Calculated properties

[GGA-PBEsol] Hg5ZnS2Te4 (Cm, #8): computed electronic band gap = 0.00 eV
[GGA-PBEsol] MgTiCdGa (Pmmm, #47): polycrystalline transverse sound velocity = 2.942 km/s, Debye temperature Θ_D from the average sound velocity = 375.2 K